formula & symmetry & functional & calculated energy band gap [eV] \\
\hline
BiGa15N16 & P3m1 & r2SCANh & 1.38 \\
Ca$_{15}$CrS$_{16}$ & I4/mmm & HSE06 hybrid DFT & 2.38 \\
BaAlGeH & P3m1 & GGA-PBEsol & 0.66 \\
RuSi$_{31}$ & I$\bar{4}$3m & HSE06 hybrid DFT & 1.23 \\